Calculated properties

Task: estimate the optPBE-vdW result for Pd3Si [I-4] (remark: doubtful: it includes the strain energy of another functional's geometry).
Answer: ΔE$_f$ -0.50 eV atom⁻¹
As measured, Pd3Si (Pnma) has a formation enthalpy of -253 kJ/mol (298 K).

Q: What does r2SCAN meta-GGA give for orthorhombic Zr$_8$Se$_3$S [Imm2]?
A: The ΔE$_f$ is -1.08 eV atom⁻¹.

Q: What does HSE06 hybrid DFT give for tetragonal Fe$_2$CoPt$_7$Ni$_4$ [P4mm] (remark: doubtful: the cell isn't fully relaxed)?
A: The ΔE$_f$ is -0.42 eV atom⁻¹.

Q: What does rev-vdW-DF2 give for a 2D sheet of monoclinic InSbSe [Cm] (1 layer)?
A: The ΔE$_f$ is -0.20 eV atom⁻¹.

Q: What does MACE-MPA-0 (machine-learned potential) give for GeBiSbTe4 [P21/m, No. 11] (remark: doubtful: it includes the strain energy of another functional's geometry)?
A: The ΔE$_f$ is -0.18 eV atom⁻¹.

Q: What does r2SCAN meta-GGA give for monoclinic Sc$_8$Ir$_2$Cu$_3$AuIn$_2$ [Pm]?
A: The ΔE$_f$ is -0.65 eV atom⁻¹.

Q: What does r²SCAN+D3(BJ)-ATM give for SrCuO2 [Cmcm]?
A: The ΔE$_f$ is -1.95 eV atom⁻¹.

Q: What does LAK give for orthorhombic Fr$_9$Bi$_2$Sb [Immm] (remark: doubtful: it includes the strain energy of another functional's geometry)?
A: The ΔE$_f$ is -0.35 eV atom⁻¹.

Q: What does SCAN+rVV10 give for monoclinic BaPb$_7$Si$_4$O$_{16}$ [Pm] (remark: doubtful: it includes the strain energy of another functional's geometry)?
A: The ΔE$_f$ is -2.22 eV atom⁻¹.

Q: What does MS-PBEl give for a 2D sheet of trigonal IrNi$_3$Se$_8$ [P$\bar{3}$m1] (1 layer) (remark: doubtful: it includes the strain energy of another functional's geometry)?
A: The ΔE$_f$ is -0.22 eV atom⁻¹.

Task: estimate the MACE-MPA-0 (machine-learned potential) result for tetragonal Pt$_2$PdCu$_3$ [P4/mmm].
Answer: ΔE$_f$ -0.13 eV atom⁻¹

Task: estimate the r2SCAN meta-GGA result for tetragonal AgZn$_2$AlSe$_4$ [I$\bar{4}$2m].
Answer: ΔE$_f$ -0.78 eV atom⁻¹

Q: What does PET-OMat-S (machine-learned potential) give for Nb5Ni [Cmmm]?
A: The ΔE$_f$ is -0.02 eV atom⁻¹.

Task: estimate the rVV10 result for monoclinic HfTiSSe$_3$ [Pm].
Answer: ΔE$_f$ -1.26 eV atom⁻¹

Task: estimate the AM05 result for cubic V$_6$FeIr [Pm$\bar{3}$] (remark: doubtful: it includes the strain energy of another functional's geometry).
Answer: ΔE$_f$ -0.34 eV atom⁻¹

Q: What does r2SCAN meta-GGA give for hexagonal Be$_3$N$_2$?
A: The ΔE$_f$ is -1.19 eV atom⁻¹.
As measured, it has a formation enthalpy of -571.1 kJ/mol, or -1.184 eV/atom (hexagonal, 298.15 K).

Task: estimate the DFT (PBEsol) result for CrRu2 [Pnma].
Answer: ΔE$_f$ 0.08 eV atom⁻¹

Task: estimate the r2SCAN meta-GGA result for La5PtZn4 [P4/mmm].
Answer: ΔE$_f$ -0.50 eV atom⁻¹

Task: estimate the PET-OMat-S (machine-learned potential) result for hexagonal Sc$_3$Ir$_2$NiSn$_3$ [P$\bar{6}$2m].
Answer: ΔE$_f$ -0.78 eV atom⁻¹

Task: estimate the DFT-LDA result for hexagonal Ca$_2$Zn$_3$Al [P6$_3$/mmc] (remark: doubtful: it includes the strain energy of another functional's geometry).
Answer: ΔE$_f$ -0.30 eV atom⁻¹

Q: What does r2SCAN meta-GGA give for hexagonal TiPt$_2$Ga [P6$_3$/mmc]?
A: The ΔE$_f$ is -0.91 eV atom⁻¹.

Q: What does DFT (PBEsol) give for Na2MoCl4F2 [C2/m]?
A: The ΔE$_f$ is -1.74 eV atom⁻¹.

Q: What does vdW-DF give for rhombohedral Cd$_5$S$_4$Se [R$\bar{3}$m] (remark: doubtful: it includes the strain energy of another functional's geometry)?
A: The ΔE$_f$ is -0.61 eV atom⁻¹.

Q: What does DFT (PBEsol) give for monoclinic Co$_2$Ag$_2$Cu$_3$ [C2/m]?
A: The ΔE$_f$ is 0.22 eV atom⁻¹.